First-principles data

Boltzmann equation in r²SCAN run on cubic TmHO [P4̄3m] finished: wave-like tunneling fraction of the lattice thermal conductivity at 300 K from the Boltzmann transport equation with r2SCAN = 3.18 %, lattice thermal conductivity anisotropy ratio κ_max/κ_min at 300 K (BTE, r2SCAN) = 1.00, lattice thermal conductivity along the least conductive direction at 300 K (r2SCAN) = 13.5 W/(m·K), average phonon linewidth-to-frequency ratio at 300 K from the Boltzmann transport equation with r2SCAN = 1.59 %, BTE-calculated mean phonon thermal conductivity κph at 300 K using the r²SCAN functional = 13.50 W/(m·K)
Boltzmann equation in r²SCAN run on orthorhombic KGa(PO₄)F [Pna2₁] finished: wave-like tunneling fraction of the lattice thermal conductivity at 300 K from the Boltzmann transport equation with r2SCAN = 33.33 %, average phonon linewidth-to-frequency ratio at 300 K from the Boltzmann transport equation with r2SCAN = 2.50 %, average κL (r2SCAN, 300 K) = 1.8 W/(m·K)
Boltzmann equation in r²SCAN+rVV10 run on monoclinic Ga₃AsS₃ [Cm] finished: wave-like tunneling fraction of the lattice thermal conductivity at 300 K from the Boltzmann transport equation with r2SCAN = 0.42 %, lattice thermal conductivity anisotropy ratio κ_max/κ_min at 300 K (BTE, r2SCAN) = 2.43, smallest principal value of the lattice thermal conductivity tensor at 300 K from the Boltzmann transport equation with r²SCAN = 7.27 W/(m·K), average phonon linewidth-to-frequency ratio at 300 K from the Boltzmann transport equation with r2SCAN = 0.80 %, average lattice thermal conductivity at 300 K (r2SCAN+rVV10) = 12.3 W/(m·K)
Boltzmann equation in r²SCAN+rVV10 run on cubic ordered Mg₀.₇₅Hg₀.₂₅Se [P4̄3m] finished: wave-like tunneling fraction of the lattice thermal conductivity at 300 K from the Boltzmann transport equation with r2SCAN = 3.76 %, lattice thermal conductivity anisotropy ratio κ_max/κ_min at 300 K (BTE, r2SCAN) = 1.00, vdW-corrected r2SCAN phonon thermal conductivity κph in the direction of poorest heat conduction at 300 K = 3.10 W/(m·K), average phonon linewidth-to-frequency ratio at 300 K from the Boltzmann transport equation with r2SCAN = 1.80 %, BTE-calculated mean phonon thermal conductivity κph at 300 K using the r²SCAN functional = 3.09 W/(m·K)
Boltzmann equation in r²SCAN run on orthorhombic ordered Ga₀.₅Al₁.₅O₃ [Pna2₁] finished: wave-like tunneling fraction of the lattice thermal conductivity at 300 K from the Boltzmann transport equation with r2SCAN = 13.14 %, lattice thermal conductivity anisotropy ratio κ_max/κ_min at 300 K (BTE, r2SCAN) = 1.51, smallest principal value of the lattice thermal conductivity tensor at 300 K from the Boltzmann transport equation with r²SCAN = 5.18 W/(m·K), average phonon linewidth-to-frequency ratio at 300 K from the Boltzmann transport equation with r2SCAN = 1.41 %, BTE-calculated mean phonon thermal conductivity κph at 300 K using the r²SCAN functional = 6.36 W/(m·K), mean phonon thermal conductivity κph at 300 K and 20 nm grain size calculated with the r2SCAN functional = 3.1 W/(m·K)
Boltzmann equation in r²SCAN run on hexagonal YGaO3 [P63cm] finished: wave-like tunneling fraction of the lattice thermal conductivity at 300 K from the Boltzmann transport equation with r2SCAN = 6.83 %, lattice thermal conductivity anisotropy ratio κ_max/κ_min at 300 K (BTE, r2SCAN) = 1.54, smallest principal value of the lattice thermal conductivity tensor at 300 K from the Boltzmann transport equation with r²SCAN = 9.55 W/(m·K), average phonon linewidth-to-frequency ratio at 300 K from the Boltzmann transport equation with r2SCAN = 2.78 %, average κL (r2SCAN, 300 K) = 11.27 W/(m·K)
Boltzmann equation in r²SCAN run on YGe2Si6O [R-3m] finished: wave-like tunneling fraction of the lattice thermal conductivity at 300 K from the Boltzmann transport equation with r2SCAN = 1.00 %, κL,max/κL,min (r2SCAN, 300 K) = 2.9, lattice thermal conductivity along the least conductive direction at 300 K (r2SCAN) = 11.02 W/(m·K), mean phonon Γ/ω (r2SCAN, 300 K) = 0.6 %, BTE-calculated mean phonon thermal conductivity κph at 300 K using the r²SCAN functional = 25.19 W/(m·K)
Boltzmann equation in r²SCAN run on orthorhombic SrNb₂O₄ [Pbcm] finished: wave-like tunneling fraction of the lattice thermal conductivity at 300 K from the Boltzmann transport equation with r2SCAN = 2.00 %, lattice thermal conductivity anisotropy ratio κ_max/κ_min at 300 K (BTE, r2SCAN) = 3.30, smallest principal value of the lattice thermal conductivity tensor at 300 K from the Boltzmann transport equation with r²SCAN = 8.75 W/(m·K), average phonon linewidth-to-frequency ratio at 300 K from the Boltzmann transport equation with r2SCAN = 0.50 %, BTE-calculated mean phonon thermal conductivity κph at 300 K using the r²SCAN functional = 21.00 W/(m·K)
Boltzmann equation in r²SCAN run on monoclinic La₂Si₂As₂P₃H [P2₁] finished: wave-like tunneling fraction of the lattice thermal conductivity at 300 K from the Boltzmann transport equation with r2SCAN = 4.48 %, κL,max/κL,min (r2SCAN, 300 K) = 2.4, lattice thermal conductivity along the least conductive direction at 300 K (r2SCAN) = 2.61 W/(m·K), mean phonon Γ/ω (r2SCAN, 300 K) = 1.0 %, BTE-calculated mean phonon thermal conductivity κph at 300 K using the r²SCAN functional = 4.39 W/(m·K)
Boltzmann equation in r²SCAN run on monoclinic Zn₂Sn₃O₈ [C2/m] finished: wave-like tunneling fraction of the lattice thermal conductivity at 300 K from the Boltzmann transport equation with r2SCAN = 1.33 %, lattice thermal conductivity anisotropy ratio κ_max/κ_min at 300 K (BTE, r2SCAN) = 2.34, smallest principal value of the lattice thermal conductivity tensor at 300 K from the Boltzmann transport equation with r²SCAN = 10.28 W/(m·K), average phonon linewidth-to-frequency ratio at 300 K from the Boltzmann transport equation with r2SCAN = 1.22 %, BTE-calculated mean phonon thermal conductivity κph at 300 K using the r²SCAN functional = 18.62 W/(m·K)
Boltzmann equation in r²SCAN run on o-hafnia [Pca2₁] finished: wave-like tunneling fraction of the lattice thermal conductivity at 300 K from the Boltzmann transport equation with r2SCAN = 3.39 %, lattice thermal conductivity anisotropy ratio κ_max/κ_min at 300 K (BTE, r2SCAN) = 1.20, lattice thermal conductivity along the least conductive direction at 300 K (r2SCAN) = 10.3 W/(m·K), average phonon linewidth-to-frequency ratio at 300 K from the Boltzmann transport equation with r2SCAN = 1.66 %, BTE-calculated mean phonon thermal conductivity κph at 300 K using the r²SCAN functional = 11.02 W/(m·K); vs lab value: HfO2 (phase not stated): thermal conductivity = 1.14 W/(m K) (298 to 698 K)
Boltzmann equation in r²SCAN run on monoclinic MgBe₂S₃ [Cc] finished: wave-like tunneling fraction of the lattice thermal conductivity at 300 K from the Boltzmann transport equation with r2SCAN = 1.28 %, lattice thermal conductivity anisotropy ratio κ_max/κ_min at 300 K (BTE, r2SCAN) = 1.03, smallest principal value of the lattice thermal conductivity tensor at 300 K from the Boltzmann transport equation with r²SCAN = 21.82 W/(m·K), average phonon linewidth-to-frequency ratio at 300 K from the Boltzmann transport equation with r2SCAN = 0.65 %, BTE-calculated mean phonon thermal conductivity κph at 300 K using the r²SCAN functional = 22.17 W/(m·K), mean phonon thermal conductivity κph at 300 K and 20 nm grain size calculated with the r2SCAN functional = 5.6 W/(m·K)
Boltzmann equation in r²SCAN+rVV10 run on monoclinic zirconium molybdate (ZrMo₂O₈) [C2/m] finished: wave-like tunneling fraction of the lattice thermal conductivity at 300 K from the Boltzmann transport equation with r2SCAN = 20.00 %, lattice thermal conductivity anisotropy ratio κ_max/κ_min at 300 K (BTE, r2SCAN) = 1.83, vdW-corrected r2SCAN phonon thermal conductivity κph in the direction of poorest heat conduction at 300 K = 1.51 W/(m·K), r2SCAN+vdW average phonon linewidth-to-frequency ratio at 300 K = 5.0 %, BTE-calculated mean phonon thermal conductivity κph at 300 K using the r²SCAN functional = 2.12 W/(m·K)
Boltzmann equation in r²SCAN run on GaAlO3 [R32] finished: wave-like tunneling fraction of the lattice thermal conductivity at 300 K from the Boltzmann transport equation with r2SCAN = 3.00 %, lattice thermal conductivity anisotropy ratio κ_max/κ_min at 300 K (BTE, r2SCAN) = 1.10, lattice thermal conductivity along the least conductive direction at 300 K (r2SCAN) = 14.3 W/(m·K), average phonon linewidth-to-frequency ratio at 300 K from the Boltzmann transport equation with r2SCAN = 1.30 %, BTE-calculated mean phonon thermal conductivity κph at 300 K using the r²SCAN functional = 14.76 W/(m·K)
Boltzmann equation in r²SCAN run on monoclinic CuCd₂GaS₄ [Cm] finished: wave-like tunneling fraction of the lattice thermal conductivity at 300 K from the Boltzmann transport equation with r2SCAN = 4.90 %, lattice thermal conductivity anisotropy ratio κ_max/κ_min at 300 K (BTE, r2SCAN) = 1.64, smallest principal value of the lattice thermal conductivity tensor at 300 K from the Boltzmann transport equation with r²SCAN = 1.88 W/(m·K), average phonon linewidth-to-frequency ratio at 300 K from the Boltzmann transport equation with r2SCAN = 4.22 %, BTE-calculated mean phonon thermal conductivity κph at 300 K using the r²SCAN functional = 2.48 W/(m·K), mean phonon thermal conductivity κph at 300 K and 20 nm grain size calculated with the r2SCAN functional = 0.98 W/(m·K)
Boltzmann equation in r²SCAN run on orthorhombic ordered Ga₀.₅Al₀.₅N [Pna2₁] finished: wave-like tunneling fraction of the lattice thermal conductivity at 300 K from the Boltzmann transport equation with r2SCAN = 0.00 %, lattice thermal conductivity anisotropy ratio κ_max/κ_min at 300 K (BTE, r2SCAN) = 1.04, smallest principal value of the lattice thermal conductivity tensor at 300 K from the Boltzmann transport equation with r²SCAN = 105.80 W/(m·K), average phonon linewidth-to-frequency ratio at 300 K from the Boltzmann transport equation with r2SCAN = 0.30 %, average κL (r2SCAN, 300 K) = 107.7 W/(m·K)